Computed values

| formula | space group | case | functional | remark | shortest distance from Ge to its first shell of neighbours [Å] | longest distance from Ge to its first shell of neighbours [Å] |
|---|---|---|---|---|---|---|
| Si₂GeO₆ | C2 | under uniaxial strain of -0.75% in the [100] direction | DFT-PBE | doubtful | 1.751 | 1.754 |